Simulation summary

electron-impact dissociative attachment of W(CF₃)F₅ gas forming W(CF₃)F₄ and F⁻ / ωB97M-V//ωB97X-D3(BJ) (remark: not checked against measurements) / thermodynamic threshold energy at 0 K: 0.96 eV